We ran r2SCAN+rVV10 on AlAsSe (Pm) and found that its atomic volume is 26.6 Å3/atom.

When the (0001) facet of CoGaAl2O6 (R3, no. 146) (no spin) is calculated with r²SCAN, the γ_surf is 1.50 J/m².

When the (104) facet of TeO2 (P4_12_12, no. 92) is calculated with r2SCAN+rVV10, the ionisation energy is 4.93 eV.

We ran GGA-PBEsol on Ti3Al7 (C2/m, no. 12) and found that its atomic volume is 15.5 Å3/atom.